Simulation summary

Gd3Si5 on AlGaAs2(110) by DFT (r2SCAN) → interfacial energy γ -0.0437 J m-2
Ga₂AsP (001) covered by antimony by DFT (r2SCAN) → interfacial energy γ 0.683 J m-2
TiN on GaSb(110) by DFT (r2SCAN) → interfacial energy γ 1.59 J m-2
silicon (110) covered by tungsten disilicide by DFT (r2SCAN) → interfacial energy γ 1.68 J m-2
indium arsenide (001) covered by diplatinum silicide by DFT (r2SCAN) → interfacial energy γ 0.925 J m-2
SiGe (110) covered by ruthenium by DFT (r2SCAN) → interfacial energy γ 0.433 J m-2
Cd₂SeTe (001) covered by bismuth by DFT (r2SCAN) → interfacial energy γ 0.470 J m-2
InGaAs₂ (001) covered by Y₃Ge₅ by DFT (r2SCAN) → interfacial energy γ -0.393 J m-2
beryllium telluride (001) covered by osmium by DFT (r2SCAN) → interfacial energy γ 2.39 J m-2
IrSi on Ge(111) by DFT (r2SCAN) → interfacial energy γ 1.12 J m-2
zinc sulfide (110) covered by hafnium by DFT (r2SCAN) → interfacial energy γ -0.708 J m-2
germanium (111) covered by barium monosilicide by DFT (r2SCAN) → interfacial energy γ -0.337 J m-2
zinc sulfide (110) covered by hafnium disilicide by DFT (r2SCAN) → interfacial energy γ 0.241 J m-2
indium arsenide (110) covered by titanium by DFT (r2SCAN) → interfacial energy γ -1.23 J m-2
Ti on BP(110) by DFT (r2SCAN) → interfacial energy γ -0.204 J m-2
CdZnTe₂ (110) covered by gold by DFT (r2SCAN) → interfacial energy γ 0.640 J m-2
Zr3Si2 on Si(111) by DFT (r2SCAN) → interfacial energy γ 0.771 J m-2
InGaP₂ (001) covered by molybdenum by DFT (r2SCAN) → interfacial energy γ 0.654 J m-2
boron arsenide (110) covered by gold by DFT (r2SCAN) → interfacial energy γ 1.22 J m-2
InAlAs₂ (110) covered by zirconium by DFT (r2SCAN) → interfacial energy γ -1.25 J m-2
AlGaAs₂ (001) covered by erbium arsenide by DFT (r2SCAN) → interfacial energy γ 0.866 J m-2
aluminum antimonide (001) covered by indium by DFT (r2SCAN) → interfacial energy γ 0.331 J m-2
aluminum phosphide (001) covered by tantalum disilicide by DFT (r2SCAN) → interfacial energy γ 1.68 J m-2
indium phosphide (001) covered by PdCoO₂ by DFT (r2SCAN) → interfacial energy γ -1.77 J m-2
boron phosphide (001) covered by molybdenum disilicide by DFT (r2SCAN) → interfacial energy γ 1.64 J m-2
aluminum phosphide (001) covered by zirconium digermanide by DFT (r2SCAN) → interfacial energy γ 0.511 J m-2
SiGe (001) covered by hafnium disilicide by DFT (r2SCAN) → interfacial energy γ 1.41 J m-2
SiGe (001) covered by hafnium by DFT (r2SCAN) → interfacial energy γ -1.05 J m-2
silicon (111) covered by palladium monogermanide by DFT (r2SCAN) → interfacial energy γ 0.365 J m-2
YAs on AlGaAs2(001) by DFT (r2SCAN) → interfacial energy γ 0.887 J m-2
CoAl on Cd2SeTe(110) by DFT (r2SCAN) → interfacial energy γ 1.23 J m-2
gallium antimonide (110) covered by yttrium arsenide by DFT (r2SCAN) → interfacial energy γ 0.105 J m-2